* orthorhombic Cu2O5Si2 (space group Aea2): r²SCAN+U+rVV10 net spin moment 0.00 μB per atom
* trigonal Al15CrN16 (space group P3m1): r2SCAN meta-GGA bulk modulus K 208 GPa